Task: estimate the transition-state theory on rev-vdW-DF2//r²SCAN+rVV10 (no better than guessing on published processes) result for the initial uptake of bis(cyclopentadienyl)dimethylhafnium after the inhibitor acetic acid (100 Pa; a layer with a one-molecule gap in each cell wherever it stays) on bare W(110) versus amorphous SiO2 with 4.1 OH per nm² (precursor at 10 Pa) (remark: this method missed its lab check on sticking probabilities; first steps on ideal surfaces, not a film's selectivity; one patch of a glass that a learned potential made; the slab has a lower form; this approach missed its lab check on selectivity; uptake on SiO2 may be too low; uptake on W(110) may be too low).
Answer: log10 of the uptake rate on W(110) over that on SiO2 (150 °C) -44.7